Computed values

We ran HSE06 on r2SCAN geometries on an H atom (neighbours Ga at 1.61 Å (which has 3 O), Zn at 1.72 Å (3 O); nearest O at 2.54 and 2.77 Å) at an O vacancy holding one H (charge +1; as H on metal; the missing O was bonded to 2 Ga and 1 Zn; nearest metals Ga at 1.7 Å, Zn at 1.8 Å, Ga at 2.1 Å, Zn at 3.6 Å and In at 3.6 Å) in amorphous InGaZnO4 (cooled at 3 K/ps) (remark: such values missed their lab check, which had only other elements; a learned potential made the glass; includes a lasting rearrangement of the glass) and found that its ²H quadrupole coupling C_Q (eQV_zz/h) is 0.102 MHz and its η (EFG) is 0.11.

We ran DD-r2SCAN on Ag in an interstitial position in α-quartz SiO<sub>2</sub> (P3<sub>2</sub>21, #154) (spin magnetic moments of 1 and 0 μB in charge states 0 and -1, respectively, metastable in charge state 0) (remark: one charge is never the lowest (negative U)) and found that its ΔQ in the one-dimensional configuration coordinate diagram (0/-1) is 2.59 amu^½ Å and its largest atomic displacement between the 0 and -1 charge states is 0.17 angstrom.